BEEF-vdW run on BaSrRh2Co2Sn4 (space group Imma) (remark: doubtful: it includes the strain energy of another functional's geometry) finished: alloy formation enthalpy from the P4/nmm parent compounds BaRhCoSn2 and SrRhCoSn2 = 1.937 meV per atom